{"compound": "β-strontium imide", "system": "H_i center", "method": "r2SCAN with HSE06 band edges", "remark": "further charges may be stable", "(1−/1+) thermodynamic transition level above the valence band edge [eV]": 2.22, "(1−/1+) thermodynamic transition level below the conduction band edge [eV]": 0.96}